1. α-quartz GeO2 (space group P3121), Al on Ge's site next to Al on Ge's site, charge -1, spin 1/2, about C1 symmetry, nucleus: Ge with 4 O at 1.70 to 1.75 Å, 3.66 Å from the atom with the most spin: DD-PBE0 on HSE06 geometries ⁷³Ge quadrupolar coupling constant 26.7 MHz, Voronoi atomic spin population ρ -0.001 electrons